crystal, symmetry, functional, result
Al1 Ga1 Ni1 Ru1, F-43m, r2SCAN, mean Bader charge on nickel atoms -0.66 e; mean Bader charge on ruthenium atoms -1.75 e; mean Bader charge on gallium atoms 0.42 e; mean Bader charge on aluminum atoms 1.99 e
Y2Sc3Si4, P21/c, r2SCAN, "mean ε2 over 800–2500 nm (interband only, no Drude term) 22"
Cl6 Er1 In1 Pb1, P-31c, r2SCAN+rVV10, mean Bader charge on lead atoms 1.35 e; mean Bader charge on erbium atoms 2.12 e; mean Bader charge on indium atoms 0.85 e; mean Bader charge on chlorine atoms -0.72 e
Co2 Ir1 Zr5, I4/mcm, r2SCAN, cobalt electric field gradient (Vzz) 5.04 ×10²¹ V/m²; ηQ(Co) 0.17; absolute value of eQV_zz/h at the cobalt nucleus 51.2 MHz; highest Co NQR frequency 10.9 MHz
Bi1 I2 La1 Y1, P3m1, r2SCAN+rVV10, E_form -1.44 eV/atom
As4 Cs1 F13, I-4, r2SCAN shifted to the HSE06 gap, static index of refraction (electronic only) 1.54; optical dielectric constant 2.38; n at 589 nm 1.56; double refraction at long wavelengths 0.030; birefringence Δn at 589 nm 0.033; Abbe number 51
Cs2ReI2Cl4, I4/mmm, r2SCAN+rVV10, modulus of the Re atomic spin moment with SO coupling 1.78 μB
Li2 O2, P4_2/mnm, r2SCAN shifted to the HSE06 gap, static index of refraction (electronic only) 1.55; optical dielectric constant 2.40; n at 589 nm 1.56; double refraction at long wavelengths 0.168; birefringence Δn at 589 nm 0.176; Abbe number 58
Al2 La4 Mg1, R-3m, r2SCAN, absorptive part of the interband relative permittivity at 3 eV 12; absorptive part of the interband relative permittivity at 5 eV 4.2
Ag3 La4 Pt1, P4/mmm, r2SCAN, E_form -0.49 eV/atom
Ba2GaO3F, P4/nmm, r2SCAN shifted to the HSE06 gap, photon energy hν at the 1 per micron onset of direct absorption 4.35 eV; computed optical absorption onset relative to Eg 0.53 eV; photon energy hν at the 10 per micron onset of direct absorption 5.78 eV; α_direct at λ = 589 nm 0.00 per μm; photovoltaic efficiency limit of a 0.5 μm film from direct optical transitions 0.0 %
Ba1 P4 Te2, Pnma, r2SCAN with spin–orbit coupling, r2SCAN+SOC band gap 1.28 eV